Calculations on CH3CH2O adsorbed on Mo(110) precovered with 1.1 PhMe per nm² (1.75 nm² cell) with rev-vdW-DF2 (remark: this method missed its lab check on clean surfaces; the clean surface's cell may differ in width) yield a coverage-induced change in adsorption energy from the clean surface (positive if weaker) of 0.07 eV.
With RPBE//rev-vdW-DF2, we obtain for CH3/Ru(0001) (methylcyclopentadienyl precoverage 1.9 nm⁻²) (1.59 nm² cell) (remark: the same calculation in rev-vdW-DF2 missed its lab check on clean surfaces; the clean surface's cell may differ in width) a coverage-induced change in adsorption energy from the clean surface (positive if weaker) of 0.23 eV.